Simulation summary

r2SCAN meta-GGA run on sulfur-doped silicon (Fd-3m) with a substitutional dopant concentration of 3.9×10²⁰ cm⁻³ (0.781 at.%), regular array of uncharged dopant atoms, r2SCAN-optimized cell of the undoped host, site point group -43m (remark: not checked against measurements) finished: mean radius R_1 of the first coordination shell of S = 2.458 Å, magnitude of the S off-centring from the lattice site = 0.00 Å, mean nearest-neighbour distance at the substitution site in the pristine host = 2.357 Å